Computed values

When NbMo2 [P-3m1] is calculated with PBEsol, the N(E) within ~0.2 eV of E$_F$ is 0.875 states/eV per atom. When the (100) facet of Sr$_2$CuO$_3$ [Immm, No. 71] (7.1 Å slab) is calculated with PBE, the N(E) within ~0.2 eV of E$_F$ is 0.254 states/eV per atom. When an ultrathin sheet of NbSe$_2$ [P6$_3$/mmc, No. 194] (3 layers thick) is calculated with PBEsol, the N(E) within ~0.2 eV of E$_F$ is 0.890 states/eV per atom. When the (100) facet of CoNiSi$_4$ [C2/m, No. 12] (6.2 Å slab) is calculated with optB88-vdW (remark: doubtful), the N(E) within ~0.2 eV of E$_F$ is 0.233 states/eV per atom. When rutile VO$_2$ is calculated with LDA (remark: doubtful), the N(E) within ~0.2 eV of E$_F$ is 0.815 states/eV per atom. We ran PBEsol on the (110) surface of fcc Ca [Fm-3m] (9.6 Å film) and found that its N(E) within ~0.2 eV of E$_F$ is 1.373 states/eV per atom. When the (11$\bar{2}$0) facet of ZrMoCN [P3m1, No. 156] (7.5 Å slab) is calculated with LDA, the N(E) within ~0.2 eV of E$_F$ is 0.556 states/eV per atom. We ran r²SCAN+D3(BJ) on an ultrathin sheet of SnCuO$_2$ [P4mm, No. 99] (4 layers thick) and found that its N(E) within ~0.2 eV of E$_F$ is 0.223 states/eV per atom. We ran r2SCAN on the (001) facet of Ag [Fm$\bar{3}$m, No. 225] (6.1 Å slab) and found that its N(E) within ~0.2 eV of E$_F$ is 0.345 states/eV per atom. When the (100) facet of Co$_2$CSe [Pmn2$_1$, No. 31] (5.6 Å slab) is calculated with PBE, the N(E) within ~0.2 eV of E$_F$ is 0.972 states/eV per atom. We ran PBEsol on the (110) facet of Ru$_2$Pt [C2/m, No. 12] (7.8 Å slab) and found that its N(E) within ~0.2 eV of E$_F$ is 1.462 states/eV per atom. When the (110) surface of L10 FeNi [P4/mmm] (5.2 Å film) is calculated with PBE, the N(E) within ~0.2 eV of E$_F$ is 1.028 states/eV per atom, the spin polarization around the Fermi energy is -67.33 % and the largest on-site spin moment is 2.966 Bohr magnetons. When a thin (001)-oriented layer of Pd (approx. thickness 10 Å, Co instead of the outermost Pd) is calculated with LDA, the N(E) within ~0.2 eV of E$_F$ is 1.452 states/eV per atom, the spin polarization around the Fermi energy is -74.10 % and the largest on-site spin moment is 2.051 Bohr magnetons. When a thin (101)-oriented layer of RuNiSi$_4$ (thickness ≈ 13 Å, indexed as {111} in the underlying cubic cell) is calculated with PBEsol, the N(E) within ~0.2 eV of E$_F$ is 0.327 states/eV per atom. When a (100) film of MoPt (about 9 Å thick ({0001} on the underlying hexagonal axes), with Ni for the outermost Mo) is calculated with PBEsol, the N(E) within ~0.2 eV of E$_F$ is 1.178 states/eV per atom and the largest on-site spin moment is 0.001 Bohr magnetons. We ran PBE on the (100) surface of Fe3Co2Pt [P2/m] (19.0 Å film) and found that its N(E) within ~0.2 eV of E$_F$ is 0.749 states/eV per atom, its spin polarization around the Fermi energy is -59.43 % and its largest on-site spin moment is 2.956 Bohr magnetons. We ran r2SCAN on the (100) facet of α-Nb$_2$C [Pnma, No. 62] (21.7 Å slab) and found that its N(E) within ~0.2 eV of E$_F$ is 0.424 states/eV per atom. When the (001) facet of rutile RuO$_2$ (6.2 Å slab) is calculated with PBEsol, the N(E) within ~0.2 eV of E$_F$ is 0.590 states/eV per atom. When the (100) surface of VNbO4 [Imm2] (5.9 Å film) is calculated with PBEsol, the N(E) within ~0.2 eV of E$_F$ is 0.368 states/eV per atom, the spin polarization around the Fermi energy is 89.50 % and the largest on-site spin moment is 1.151 Bohr magnetons. We ran r2SCAN on the (100) facet of alpha-Co$_2$Si (4.8 Å slab) and found that its N(E) within ~0.2 eV of E$_F$ is 0.704 states/eV per atom, its spin polarization around the Fermi energy is -54.58 % and its largest on-site spin moment is 1.826 Bohr magnetons. We ran PBEsol on the (11$\bar{2}$0) facet of TiNbC [P3m1, No. 156] (7.6 Å slab) and found that its N(E) within ~0.2 eV of E$_F$ is 0.818 states/eV per atom. When CeRh$_2$P$_2$ [P4/nmm, No. 129] is calculated with PBE, the N(E) within ~0.2 eV of E$_F$ is 1.129 states/eV per atom. We ran LDA on the (010) facet of ZrTiSi$_4$ [Amm2, No. 38] (5.4 Å slab) and found that its N(E) within ~0.2 eV of E$_F$ is 0.780 states/eV per atom. We ran PW91 on the (110) surface of rock-salt LaP [Fm-3m] (12.7 Å film) (remark: doubtful) and found that its N(E) within ~0.2 eV of E$_F$ is 0.160 states/eV per atom.